Simulation summary

formula & space group & system & theory & computed E_g [eV] & measured \\
\hline
monoclinic Au₂Rb₂I₅Cl & #8 & - & DFT (LDA) & 0.62 & - \\
orthorhombic MoTi₃Si₃Ge & #25 & +2.4% biaxial strain in the (100) plane & DFT (r2SCAN) & 0.00 & - \\
SrAl2ZrO6 & R32 & - & SCAN & 3.96 & - \\
cubic AlN & #216 & -2% uniaxial strain along [001] & DFT (r2SCAN) & 3.79 & unstrained AlN (zincblende, F-43m): band gap = 5.4 eV (0 K) \\